First-principles data

At the DFT (PBEsol) level, MgAg₂GeS₄ [I-4] shows a calculated largest eigenvalue gap in the neighborhood of the Fermi level of 1.119 eV and a calculated ε(lowest unoccupied) − ε(highest occupied) of 1.119 eV.
According to MACE-MPA-0 (machine-learned potential), K₂AgAuSeS [Cm] has a S-wave velocity of the polycrystalline material of 1.721 km s⁻¹ and a Debye temperature from elastic wave velocities of 189.4 K.
According to DFT (PBEsol), a selenium dopant on a phosphorus site in IrPTe [Pca2₁] (1/8 substitution) has a substitutional energy of 1.1 eV.
According to DFT-LDA, the (100) Sc₂Cr₂CSi₂ surface [C2/m] (12.7 Å thin film) (remark: doubtful: it includes the strain energy of another functional's geometry) has an E_surf of 3.1 J/m^2.
According to hybrid DFT (HSE06), the (100) LaIr₂GeP surface [P4/nmm] (4.1 Å thin film) (remark: doubtful) has a N(E) within ~0.2 eV of EF of 0.508 states/eV per atom.
According to DFT-LDA, Sr6Te5Se [C2/m] has a calculated band gap of 2.0 eV.
At the DFT (r2SCAN) level, CuPtF₆ [R-3] shows a lattice constant a of 4.943 Å, a unit-cell edge length c of 13.75 Å, a D_calc of 6.379 g/cm3, an average nearest-neighbor distance ⟨dNN⟩ of 1.957 Å and a minimum interatomic distance of 1.952 Å.
At the DFT (r2SCAN) level, Cd8TeSe4S3 [P3m1] shows a hole eff. mass (directional harmonic avg.) of 0.311 m₀ and an energy of mixing ΔE_mix (reference states: Cd₂SeS and Cd₂TeSe, both in space group P3m1) of 2.283 meV atom⁻¹.